Computed values

At the r²SCAN level, cubic GaAs (gallium(III) arsenide) (F4̄3m) (under uniaxial tension along [211], all other stress components relaxed) shows a shortest Ga-As distance (among the unstrained crystal's neighbours, at the highest stress) of 2.45 Å and a longest Ga-As distance (among the unstrained crystal's neighbours, at the highest stress) of 2.80 Å.